Relaxed structures from a DFT study of Cu at the coincidence interface of Rh(111) with N-terminated wurtzite AlN(000-1)

They can include metastable forms and reference structures, such as a clean host or a free molecule. Learned potentials proposed many of the starting structures, and made any amorphous part.

A periodic cell (Al36CuN36Rh83), relaxed in r2SCAN with the first 30 atoms held:
156
Lattice="8.0621 4.6547 0 -8.0621 4.6547 0 0 0 25.6194" pbc="T T T"
N -0.891 1.541 21.264
N -3.59 3.099 21.264
N 1.785 3.099 21.264
N -6.266 4.657 21.264
N -0.891 4.657 21.264
N 4.484 4.657 21.264
N -3.579 6.196 21.264
N 1.796 6.196 21.264
N -0.902 7.754 21.264
Al -2.676 1.566 21.894
Al 2.699 1.566 21.894
Al -0.02 3.099 21.894
Al 5.354 3.098 21.894
Al -2.676 4.632 21.894
Al 2.699 4.632 21.894
Al 0.011 6.221 21.894
Al 2.667 7.753 21.894
Al 0.012 9.287 21.894
Rh -1.791 3.099 24.238
Rh 3.584 3.099 24.238
Rh 0.897 7.754 24.238
Rh -0.451 0.773 24.287
Rh -4.474 3.101 24.287
Rh 0.9 3.101 24.287
Rh -5.821 5.422 24.287
Rh -3.138 5.429 24.287
Rh -0.447 5.422 24.287
Rh 2.237 5.428 24.287
Rh 4.928 5.422 24.287
Rh -1.787 7.756 24.287
Rh -3.123 2.306 0.846
Rh -0.442 2.341 0.846
Rh 2.251 2.306 0.843
Rh -7.187 4.647 0.846
Rh -1.813 4.647 0.846
Rh 3.562 4.647 0.843
Rh -3.129 6.996 0.844
Rh -0.437 6.961 0.846
Rh 2.246 6.995 0.847
Rh -4.48 4.65 0.859
Rh 0.895 4.649 0.859
Rh 6.269 4.649 0.859
Rh -1.786 1.547 3.035
Rh 0.894 1.547 3.03
Rh -5.826 3.878 3.035
Rh -3.138 3.868 3.035
Rh -0.452 3.879 3.035
Rh 2.237 3.869 3.035
Rh 4.923 3.879 3.035
Rh -4.474 6.202 3.035
Rh -1.792 6.201 3.03
Rh 0.9 6.201 3.035
Rh 3.582 6.202 3.029
Rh -0.45 8.524 3.035
Rh -0.453 0.768 5.242
Rh -4.481 3.102 5.243
Rh -1.793 3.097 5.229
Rh 0.894 3.095 5.23
Rh 3.581 3.097 5.234
Rh -5.827 5.425 5.229
Rh -3.134 5.426 5.229
Rh -0.447 5.423 5.242
Rh 2.239 5.428 5.229
Rh 4.922 5.426 5.229
Rh -1.792 7.75 5.229
Rh 0.894 7.752 5.23
Rh -3.14 2.322 7.425
Rh -0.449 2.32 7.425
Rh 2.233 2.326 7.423
Rh -7.16 4.649 7.427
Rh -4.48 4.646 7.435
Rh 0.89 4.649 7.435
Rh 3.586 4.65 7.423
Rh -1.793 4.65 7.426
Rh 6.271 4.653 7.435
Rh -3.139 6.971 7.423
Rh -0.455 6.984 7.426
Rh 2.233 6.969 7.427
Rh -1.759 1.54 9.622
Rh 0.904 1.548 9.64
Rh -3.16 3.844 9.621
Rh -5.834 3.905 9.622
Rh -0.464 3.906 9.621
Rh 2.223 3.852 9.603
Rh 4.912 3.894 9.602
Rh -4.457 6.198 9.603
Rh -1.802 6.208 9.64
Rh 0.925 6.191 9.623
Rh 3.577 6.189 9.641
Rh -0.475 8.503 9.623
Rh -1.796 3.096 11.718
Cu 3.578 3.097 11.717
Rh 0.891 7.751 11.719
Rh -0.388 0.659 11.814
Rh -4.612 3.096 11.816
Rh 0.769 3.092 11.808
Rh -3.073 5.32 11.807
Rh 2.324 5.288 11.809
Rh -0.389 5.535 11.816
Rh 4.98 5.532 11.808
Rh -5.753 5.57 11.81
Rh -1.96 7.743 11.809
N -0.008 0.011 13.83
N -5.357 3.094 13.832
N 0.021 3.096 13.834
N -2.699 4.667 13.833
N 2.677 4.667 13.835
N -5.388 6.183 13.835
N -0.014 6.185 13.831
N 5.362 6.181 13.834
N -2.668 7.75 13.835
Al -0.9 1.55 14.374
Al -3.578 3.097 14.374
Al 1.802 3.098 14.372
Al -6.272 4.643 14.374
Al -0.9 4.642 14.374
Al 4.473 4.638 14.372
Al -3.591 6.209 14.372
Al 1.786 6.203 14.374
Al -0.893 7.754 14.374
N -0.9 1.551 16.282
N -3.577 3.097 16.283
N 1.798 3.098 16.283
N -6.274 4.642 16.283
N -0.9 4.643 16.282
N 4.475 4.643 16.283
N -3.587 6.206 16.282
N 1.786 6.207 16.283
N -0.889 7.753 16.283
Al 0.003 3.098 16.867
Al -2.689 4.652 16.867
Al 2.686 4.651 16.867
Al -5.376 6.199 16.867
Al -0.002 6.199 16.868
Al 5.373 6.198 16.867
Al -2.686 7.752 16.867
Al 2.689 7.752 16.868
Al -0.001 9.306 16.868
N 0 3.098 18.77
N -2.687 4.65 18.77
N 2.688 4.65 18.77
N -5.375 6.201 18.77
N 0 6.201 18.771
N 5.375 6.201 18.77
N -2.687 7.753 18.77
N 2.687 7.753 18.771
N 0 9.305 18.771
Al -0.895 1.545 19.358
Al -3.585 3.098 19.358
Al 1.79 3.098 19.358
Al -6.269 4.651 19.358
Al -0.895 4.651 19.358
Al 4.48 4.651 19.358
Al -3.582 6.2 19.358
Al 1.793 6.2 19.358
Al -0.898 7.753 19.358

A periodic cell (Al36CuN36Rh83), relaxed in r2SCAN with the first 30 atoms held:
156
Lattice="8.0621 4.6547 0 -8.0621 4.6547 0 0 0 25.6194" pbc="T T T"
N -0.891 1.541 21.264
N -3.59 3.099 21.264
N 1.785 3.099 21.264
N -6.266 4.657 21.264
N -0.891 4.657 21.264
N 4.484 4.657 21.264
N -3.579 6.196 21.264
N 1.796 6.196 21.264
N -0.902 7.754 21.264
Al -2.676 1.566 21.894
Al 2.699 1.566 21.894
Al -0.02 3.099 21.894
Al 5.354 3.098 21.894
Al -2.676 4.632 21.894
Al 2.699 4.632 21.894
Al 0.011 6.221 21.894
Al 2.667 7.753 21.894
Al 0.012 9.287 21.894
Rh -1.791 3.099 24.238
Rh 3.584 3.099 24.238
Rh 0.897 7.754 24.238
Rh -0.451 0.773 24.287
Rh -4.474 3.101 24.287
Rh 0.9 3.101 24.287
Rh -5.821 5.422 24.287
Rh -3.138 5.429 24.287
Rh -0.447 5.422 24.287
Rh 2.237 5.428 24.287
Rh 4.928 5.422 24.287
Rh -1.787 7.756 24.287
Rh -3.114 2.307 0.845
Rh -0.432 2.342 0.846
Rh 2.26 2.308 0.845
Rh -7.178 4.649 0.847
Rh -1.803 4.648 0.846
Rh 3.572 4.647 0.847
Rh -3.12 6.997 0.848
Rh -0.426 6.962 0.846
Rh 2.255 6.997 0.847
Rh -4.47 4.651 0.86
Rh 0.904 4.65 0.857
Rh 6.279 4.65 0.858
Rh -1.769 1.55 3.036
Rh 0.914 1.548 3.033
Rh -5.809 3.88 3.036
Rh -3.121 3.871 3.037
Rh -0.435 3.881 3.036
Rh 2.254 3.871 3.037
Rh 4.94 3.881 3.038
Rh -4.456 6.203 3.038
Rh -1.775 6.205 3.031
Rh 0.918 6.204 3.037
Rh 3.6 6.204 3.031
Rh -0.433 8.526 3.036
Rh -0.426 0.775 5.236
Rh -4.456 3.099 5.233
Rh -1.77 3.099 5.232
Rh 0.918 3.1 5.238
Rh 3.605 3.1 5.232
Rh -5.801 5.428 5.232
Rh -3.108 5.427 5.241
Rh -0.426 5.43 5.23
Rh 2.263 5.429 5.233
Rh 4.946 5.428 5.241
Rh -1.769 7.756 5.235
Rh 0.918 7.758 5.239
Rh -3.107 2.334 7.43
Rh -0.417 2.322 7.431
Rh 2.265 2.329 7.426
Rh -7.132 4.653 7.426
Rh -4.45 4.651 7.443
Rh -1.759 4.656 7.42
Rh 0.923 4.654 7.44
Rh 3.616 4.652 7.431
Rh 6.302 4.653 7.443
Rh -3.109 6.976 7.426
Rh -0.423 6.983 7.431
Rh 2.271 6.972 7.423
Rh -1.717 1.55 9.629
Rh 0.932 1.557 9.637
Rh -3.096 3.846 9.645
Rh -5.795 3.907 9.612
Rh -0.409 3.896 9.62
Rh 2.256 3.853 9.611
Rh 4.956 3.907 9.62
Rh -4.411 6.199 9.62
Rh -1.755 6.199 9.638
Rh 0.966 6.2 9.623
Rh 3.628 6.204 9.634
Rh -0.426 8.505 9.629
Rh -1.683 3.104 11.748
Rh 3.607 3.103 11.712
Rh 0.956 7.769 11.718
Rh -0.372 0.669 11.817
Rh -4.552 3.101 11.811
Cu 0.833 3.104 11.843
Rh -3.025 5.316 11.824
Rh 2.331 5.324 11.795
Rh -5.724 5.533 11.796
Rh 5.025 5.545 11.824
Rh -0.359 5.552 11.815
Rh -1.884 7.751 11.819
N 2.64 1.534 13.82
N -0.049 3.089 13.78
N -2.731 4.671 13.847
N 2.642 4.652 13.819
N 8.027 4.667 13.837
N -0.038 6.175 13.843
N 5.326 6.172 13.848
N -2.692 7.746 13.83
N 2.677 7.747 13.819
Al -0.937 1.547 14.377
Al -3.605 3.095 14.375
Al 1.739 3.092 14.353
Al -6.299 4.643 14.367
Al -0.933 4.637 14.375
Al 4.44 4.631 14.374
Al -3.623 6.209 14.375
Al 1.762 6.198 14.367
Al -0.912 7.749 14.376
N -0.923 1.547 16.284
N -3.599 3.095 16.282
N 1.762 3.095 16.265
N -6.294 4.641 16.277
N -0.922 4.641 16.284
N 4.449 4.636 16.282
N -3.613 6.208 16.283
N 1.768 6.203 16.277
N -0.911 7.75 16.284
Al 2.66 1.545 16.862
Al -0.026 3.095 16.87
Al 5.356 3.095 16.869
Al 2.66 4.645 16.862
Al 8.041 4.649 16.867
Al -2.712 4.651 16.866
Al -0.021 6.196 16.865
Al 5.349 6.194 16.866
Al 2.668 7.75 16.866
N 2.673 1.547 18.767
N -0.013 3.096 18.771
N 5.363 3.097 18.771
N -2.7 4.649 18.769
N 2.673 4.646 18.767
N 8.051 4.648 18.77
N -0.011 6.2 18.769
N 5.361 6.199 18.77
N 2.675 7.751 18.769
Al -0.907 1.543 19.358
Al -3.596 3.097 19.358
Al 1.777 3.097 19.36
Al 4.468 4.65 19.358
Al -6.28 4.651 19.358
Al -0.907 4.651 19.358
Al -3.594 6.199 19.357
Al 1.782 6.198 19.358
Al -0.908 7.752 19.358

A periodic cell (Al36CuN36Rh83), relaxed in r2SCAN with the first 30 atoms held:
156
Lattice="8.0621 4.6547 0 -8.0621 4.6547 0 0 0 25.6194" pbc="T T T"
N -0.891 1.541 21.264
N -3.59 3.099 21.264
N 1.785 3.099 21.264
N -6.266 4.657 21.264
N -0.891 4.657 21.264
N 4.484 4.657 21.264
N -3.579 6.196 21.264
N 1.796 6.196 21.264
N -0.902 7.754 21.264
Al -2.676 1.566 21.894
Al 2.699 1.566 21.894
Al -0.02 3.099 21.894
Al 5.354 3.098 21.894
Al -2.676 4.632 21.894
Al 2.699 4.632 21.894
Al 0.011 6.221 21.894
Al 2.667 7.753 21.894
Al 0.012 9.287 21.894
Rh -1.791 3.099 24.238
Rh 3.584 3.099 24.238
Rh 0.897 7.754 24.238
Rh -0.451 0.773 24.287
Rh -4.474 3.101 24.287
Rh 0.9 3.101 24.287
Rh -5.821 5.422 24.287
Rh -3.138 5.429 24.287
Rh -0.447 5.422 24.287
Rh 2.237 5.428 24.287
Rh 4.928 5.422 24.287
Rh -1.787 7.756 24.287
Rh -3.122 2.309 0.844
Rh -0.441 2.344 0.847
Rh 2.252 2.309 0.846
Rh -7.186 4.649 0.845
Rh -1.81 4.649 0.845
Rh 3.562 4.649 0.846
Rh -3.128 6.997 0.847
Rh -0.435 6.964 0.846
Rh 2.247 6.997 0.847
Rh -4.478 4.652 0.859
Rh 0.895 4.651 0.859
Rh 6.271 4.652 0.858
Rh -1.787 1.55 3.034
Rh 0.898 1.551 3.029
Rh -5.825 3.882 3.034
Rh -3.138 3.871 3.034
Rh -0.45 3.882 3.037
Rh 2.239 3.872 3.035
Rh 4.925 3.883 3.034
Rh -4.467 6.203 3.042
Rh -1.791 6.208 3.027
Rh 0.902 6.207 3.034
Rh 3.58 6.203 3.037
Rh -0.448 8.532 3.041
Rh -0.446 0.778 5.235
Rh -4.477 3.105 5.235
Rh -1.789 3.104 5.231
Rh 0.894 3.103 5.233
Rh 3.583 3.106 5.233
Rh -5.828 5.432 5.233
Rh -3.134 5.432 5.232
Rh -0.449 5.431 5.229
Rh 2.238 5.43 5.239
Rh 4.931 5.433 5.232
Rh -1.792 7.755 5.235
Rh 0.897 7.756 5.233
Rh -3.134 2.338 7.43
Rh -0.449 2.33 7.433
Rh 2.232 2.339 7.429
Rh -7.161 4.657 7.426
Rh -4.479 4.66 7.439
Rh -1.787 4.658 7.419
Rh 0.899 4.659 7.435
Rh 3.593 4.664 7.423
Rh 6.276 4.656 7.439
Rh -3.139 6.978 7.424
Rh -0.451 6.983 7.431
Rh 2.244 6.978 7.426
Rh -1.752 1.561 9.622
Rh 0.893 1.565 9.635
Rh -5.833 3.911 9.616
Rh -3.14 3.86 9.617
Cu -0.447 3.918 9.589
Rh 2.215 3.861 9.614
Rh 4.921 3.911 9.615
Rh -4.444 6.205 9.617
Rh -1.783 6.196 9.633
Rh 0.924 6.199 9.626
Rh 3.587 6.208 9.637
Rh -0.465 8.511 9.619
Rh -1.765 3.134 11.685
Rh 3.581 3.109 11.711
Rh 0.889 7.772 11.719
Rh -0.39 0.692 11.804
Rh -4.6 3.103 11.812
Rh 0.785 3.122 11.792
Rh -3.077 5.333 11.8
Rh 2.297 5.333 11.806
Rh -5.758 5.538 11.816
Rh -0.388 5.532 11.824
Rh 4.99 5.558 11.823
Rh -1.905 7.771 11.811
N 0.003 3.089 13.826
N -2.701 4.66 13.824
N 2.671 4.656 13.827
N 8.049 4.659 13.825
N -5.393 6.173 13.834
N -0.016 6.173 13.832
N 5.352 6.166 13.844
N -2.674 7.741 13.829
N 2.703 7.742 13.833
Al -0.908 1.543 14.371
Al -3.578 3.089 14.368
Al 1.782 3.087 14.36
Al -6.278 4.634 14.374
Al -0.907 4.632 14.374
Al 4.467 4.628 14.377
Al -3.594 6.196 14.372
Al 1.785 6.196 14.373
Al -0.896 7.747 14.37
N -0.904 1.544 16.281
N -3.579 3.092 16.28
N 1.792 3.091 16.275
N -6.278 4.636 16.282
N -0.904 4.638 16.282
N 4.47 4.634 16.285
N -3.591 6.2 16.281
N 1.784 6.2 16.281
N -0.893 7.746 16.279
Al -0.002 3.091 16.864
Al -2.693 4.645 16.867
Al 2.68 4.643 16.866
Al -5.381 6.194 16.864
Al -0.005 6.193 16.867
Al 5.369 6.192 16.865
Al -2.689 7.745 16.867
Al 2.687 7.746 16.866
Al -0.005 9.3 16.867
N -0.002 3.095 18.769
N -2.689 4.646 18.77
N 2.685 4.646 18.77
N -5.377 6.198 18.768
N -0.002 6.198 18.77
N 5.373 6.198 18.769
N -2.689 7.749 18.77
N 2.686 7.749 18.769
N -0.002 9.301 18.77
Al -0.897 1.542 19.357
Al -3.587 3.095 19.358
Al 1.788 3.095 19.358
Al -6.271 4.648 19.357
Al -0.896 4.648 19.358
Al 4.478 4.648 19.357
Al -3.584 6.196 19.358
Al 1.791 6.196 19.358
Al -0.899 7.75 19.358

A periodic cell (Al36CuN36Rh83), relaxed in r2SCAN with the first 30 atoms held:
156
Lattice="8.0621 4.6547 0 -8.0621 4.6547 0 0 0 25.6194" pbc="T T T"
N -0.891 1.541 21.264
N -3.59 3.099 21.264
N 1.785 3.099 21.264
N -6.266 4.657 21.264
N -0.891 4.657 21.264
N 4.484 4.657 21.264
N -3.579 6.196 21.264
N 1.796 6.196 21.264
N -0.902 7.754 21.264
Al -2.676 1.566 21.894
Al 2.699 1.566 21.894
Al -0.02 3.099 21.894
Al 5.354 3.098 21.894
Al -2.676 4.632 21.894
Al 2.699 4.632 21.894
Al 0.011 6.221 21.894
Al 2.667 7.753 21.894
Al 0.012 9.287 21.894
Rh -1.791 3.099 24.238
Rh 3.584 3.099 24.238
Rh 0.897 7.754 24.238
Rh -0.451 0.773 24.287
Rh -4.474 3.101 24.287
Rh 0.9 3.101 24.287
Rh -5.821 5.422 24.287
Rh -3.138 5.429 24.287
Rh -0.447 5.422 24.287
Rh 2.237 5.428 24.287
Rh 4.928 5.422 24.287
Rh -1.787 7.756 24.287
Rh -3.123 2.307 0.846
Rh -0.441 2.341 0.846
Rh 2.25 2.306 0.846
Rh -7.188 4.648 0.846
Rh -1.813 4.647 0.846
Rh 3.562 4.646 0.846
Rh -3.13 6.996 0.846
Rh -0.436 6.961 0.846
Rh 2.245 6.996 0.847
Rh -4.48 4.649 0.858
Rh 0.894 4.649 0.858
Rh 6.269 4.65 0.858
Rh -1.789 1.546 3.034
Rh 0.894 1.547 3.032
Rh -5.826 3.878 3.034
Rh -3.134 3.867 3.041
Rh -0.452 3.88 3.034
Rh 2.236 3.87 3.034
Rh 4.919 3.876 3.041
Rh -4.474 6.201 3.033
Rh -1.793 6.202 3.03
Rh 0.9 6.206 3.041
Rh 3.582 6.202 3.029
Rh -0.453 8.523 3.034
Rh -0.448 0.772 5.232
Rh -4.485 3.097 5.234
Rh -1.793 3.097 5.233
Rh 0.893 3.095 5.232
Rh 3.58 3.096 5.233
Rh -5.828 5.426 5.232
Rh -3.138 5.427 5.234
Rh -0.453 5.424 5.234
Rh 2.24 5.422 5.233
Rh 4.925 5.429 5.234
Rh -1.792 7.752 5.235
Rh 0.892 7.753 5.233
Rh -3.143 2.332 7.423
Rh -0.45 2.315 7.423
Rh 2.23 2.325 7.423
Rh 0.894 4.645 7.443
Rh 3.59 4.648 7.422
Rh -7.164 4.653 7.422
Rh -4.486 4.651 7.443
Rh -1.792 4.651 7.428
Rh 6.271 4.652 7.443
Rh -3.139 6.974 7.428
Rh -0.454 6.979 7.429
Rh 2.231 6.968 7.422
Rh -1.75 1.544 9.614
Cu 0.892 1.546 9.619
Rh -3.158 3.847 9.617
Rh 2.212 3.835 9.613
Rh -5.847 3.913 9.613
Rh -0.455 3.891 9.621
Rh 4.909 3.903 9.617
Rh -4.466 6.195 9.621
Rh -1.795 6.2 9.639
Rh 0.925 6.198 9.617
Rh 3.58 6.2 9.635
Rh -0.464 8.517 9.621
Rh -1.787 3.094 11.711
Rh 3.569 3.09 11.711
Rh 0.888 7.763 11.71
Rh -0.388 0.68 11.81
Rh -4.596 3.098 11.808
Rh 0.78 3.086 11.811
Rh -3.075 5.318 11.814
Rh 2.29 5.326 11.808
Rh -5.781 5.526 11.811
Rh -0.391 5.535 11.815
Rh 4.981 5.521 11.809
Rh -1.922 7.75 11.815
N -0.002 0.009 13.825
N -5.354 3.095 13.831
N 0.014 3.089 13.827
N -2.699 4.666 13.836
N 2.677 4.666 13.829
N -5.39 6.19 13.827
N -0.012 6.18 13.837
N 5.362 6.181 13.83
N -2.666 7.751 13.837
Al -0.902 1.544 14.371
Al -3.577 3.096 14.373
Al 1.793 3.101 14.372
Al -6.268 4.643 14.372
Al -0.9 4.639 14.372
Al 4.474 4.641 14.373
Al -3.59 6.206 14.372
Al 1.787 6.206 14.372
Al -0.888 7.752 14.372
N -0.9 1.549 16.28
N -3.576 3.096 16.282
N 1.796 3.098 16.281
N -6.272 4.644 16.281
N -0.9 4.641 16.282
N 4.474 4.643 16.282
N -3.588 6.206 16.281
N 1.788 6.207 16.282
N -0.888 7.752 16.281
Al 0.001 3.096 16.867
Al -2.689 4.651 16.866
Al 2.685 4.651 16.867
Al -5.377 6.2 16.867
Al -0.001 6.197 16.866
Al 5.373 6.197 16.867
Al -2.685 7.752 16.866
Al 2.69 7.752 16.867
Al 0 9.305 16.867
N 0 3.097 18.77
N -2.687 4.65 18.769
N 2.688 4.649 18.77
N -5.375 6.202 18.77
N 0 6.201 18.769
N 5.375 6.201 18.77
N -2.687 7.753 18.769
N 2.688 7.753 18.77
N 0.001 9.304 18.77
Al -0.894 1.544 19.358
Al -3.585 3.098 19.358
Al 1.79 3.098 19.358
Al -6.269 4.651 19.358
Al -0.895 4.651 19.358
Al 4.48 4.651 19.358
Al -3.582 6.2 19.358
Al 1.793 6.2 19.358
Al -0.897 7.753 19.358

A slab (Al36CuN36Rh84, net moment 8.1 μB), relaxed in r2SCAN with the first 30 atoms held:
157
Lattice="8.0621 4.6547 0 -8.0621 4.6547 0 0 0 36.51" pbc="T T F"
N -0.891 1.541 13.892
N -3.589 3.099 13.892
N 1.785 3.099 13.892
N -6.266 4.657 13.892
N -0.891 4.657 13.892
N 4.484 4.657 13.892
N -3.578 6.196 13.892
N 1.796 6.196 13.892
N -0.902 7.754 13.892
Al -2.676 1.566 14.522
Al 2.699 1.566 14.522
Al -0.02 3.099 14.522
Al 5.354 3.098 14.522
Al -2.675 4.632 14.522
Al 2.699 4.632 14.522
Al 0.012 6.221 14.522
Al 2.667 7.753 14.522
Al 0.012 9.287 14.522
Rh -0.451 0.773 16.915
Rh -4.474 3.101 16.915
Rh -1.79 3.099 16.866
Rh 0.9 3.101 16.915
Rh 3.584 3.099 16.866
Rh -5.821 5.422 16.915
Rh -3.138 5.429 16.915
Rh -0.447 5.422 16.915
Rh 2.237 5.428 16.915
Rh 4.928 5.422 16.915
Rh -1.787 7.756 16.915
Rh 0.897 7.754 16.866
Cu -4.43 4.734 5.291
N -5.349 3.141 6.447
N -0.006 3.088 6.499
N -2.781 4.652 6.467
N -5.325 6.121 6.467
N 2.686 4.638 6.629
N -0.009 6.194 6.629
N -2.688 7.75 6.56
N 5.369 6.197 6.699
N 0 9.296 6.699
Al 1.766 3.017 6.883
Al -0.953 4.587 6.883
Al -0.865 1.599 7.011
Al 4.51 4.584 7.024
Al 1.829 6.265 6.95
Al -0.967 7.746 7.024
Al -3.611 3.109 7.078
Al -6.246 4.631 7.078
Al -3.551 6.256 7.068
N 1.813 3.088 8.881
N -0.915 4.663 8.881
N 1.793 6.203 8.9
N -0.901 1.536 8.951
N -3.584 3.096 8.98
N -6.271 4.648 8.98
N 4.474 4.665 8.959
N -3.582 6.202 8.985
N -0.88 7.755 8.959
Al 0.009 3.114 9.42
Al 2.693 1.555 9.501
Al 2.679 4.642 9.472
Al -2.682 4.657 9.501
Al -0.001 6.19 9.472
Al 5.376 6.202 9.518
Al 2.683 7.746 9.512
Al -2.685 7.757 9.488
Al 0 9.304 9.518
N 2.686 1.552 11.418
N 0.002 3.104 11.374
N 5.377 3.104 11.412
N -2.681 4.648 11.418
N 2.684 4.649 11.398
N 0.004 6.198 11.398
N 5.378 6.203 11.426
N 2.683 7.748 11.42
N 0.001 9.305 11.426
Al -0.889 1.554 11.97
Al -3.583 3.1 11.977
Al 1.784 3.101 11.969
Al -0.889 4.649 11.969
Al -6.268 4.654 11.977
Al 4.478 4.652 11.972
Al -3.579 6.203 11.969
Al 1.791 6.194 11.977
Al -0.897 7.751 11.972
Rh -3.124 2.305 19.093
Rh -0.442 2.341 19.093
Rh 2.25 2.305 19.093
Rh -7.188 4.647 19.093
Rh -4.48 4.649 19.105
Rh -1.813 4.647 19.093
Rh 0.894 4.649 19.105
Rh 3.562 4.646 19.093
Rh 6.269 4.649 19.105
Rh -3.129 6.995 19.093
Rh -0.437 6.96 19.093
Rh 2.245 6.995 19.093
Rh -1.786 1.546 21.281
Rh 0.893 1.546 21.276
Rh -5.83 3.879 21.281
Rh -3.141 3.865 21.281
Rh -0.455 3.879 21.281
Rh 2.234 3.865 21.281
Rh 4.92 3.879 21.281
Rh -4.474 6.2 21.281
Rh -1.795 6.2 21.276
Rh 0.901 6.2 21.28
Rh 3.58 6.2 21.276
Rh -0.453 8.52 21.281
Rh -0.451 0.77 23.478
Rh -4.482 3.096 23.478
Rh -1.795 3.096 23.478
Rh 0.893 3.096 23.478
Rh 3.58 3.096 23.478
Rh -5.827 5.424 23.477
Rh -3.138 5.425 23.478
Rh -0.452 5.424 23.477
Rh 2.237 5.425 23.478
Rh 4.923 5.424 23.477
Rh -1.794 7.751 23.478
Rh 0.893 7.751 23.478
Rh -3.139 2.321 25.683
Rh -0.451 2.32 25.682
Rh 2.236 2.321 25.683
Rh -7.169 4.648 25.683
Rh -4.482 4.648 25.683
Rh -1.794 4.648 25.683
Rh 0.893 4.648 25.683
Rh 3.581 4.648 25.683
Rh 6.267 4.648 25.683
Rh -3.138 6.975 25.682
Rh -0.451 6.976 25.683
Rh 2.236 6.975 25.682
Rh -1.795 1.545 27.862
Rh 0.893 1.545 27.862
Rh -5.826 3.872 27.862
Rh -3.138 3.873 27.862
Rh -0.451 3.872 27.862
Rh 2.236 3.873 27.862
Rh 4.924 3.872 27.862
Rh -4.483 6.2 27.862
Rh -1.795 6.2 27.862
Rh 0.892 6.2 27.862
Rh 3.58 6.2 27.862
Rh -0.451 8.527 27.862
Rh -0.454 0.767 30.015
Rh -4.485 3.095 30.015
Rh -1.797 3.095 30.015
Rh 0.89 3.095 30.015
Rh 3.577 3.095 30.015
Rh -5.829 5.422 30.015
Rh -3.141 5.422 30.015
Rh -0.454 5.423 30.015
Rh 2.234 5.422 30.015
Rh 4.921 5.423 30.015
Rh -1.798 7.75 30.015
Rh 0.89 7.75 30.015
